| Compound | Space group | Case | Functional | Cell volume per atom [A^3/atom] |
|---|---|---|---|---|
| TiPt4Al | Cmmm | - | r2SCAN+SOC | 15.0 |
| Cu3Si | P6_3/mmc | - | vdW-DF-cx | 11.6 |
| ZnZrF6 | R-3 | -0.8% uniaxial strain along [0001] | r2SCAN meta-GGA | 16.2 |
| Al5P3As2 | Cm | at a pressure of 2 GPa | MACE-MPA-0 (machine-learned potential) | 21.2 |